Computed values

At the GGA-PBE level, the (11-20) surface of ZnGeN2 in P3m1 (6.4 Å film) (remark: doubtful: it includes the strain energy of another functional's geometry) shows a γ_surf of 1.06 J/m².